DFT results

DFT (PBE) run on SrSnO3 (P4/mbm), -1.5% biaxial strain in the (001) plane finished: (001) out-of-plane strain = 1.101 %
DFT (PBE) run on orthorhombic SrCuO2, -1% isotropic strain within the (001) plane (remark: doubtful) finished: (001) out-of-plane strain = 0.575 %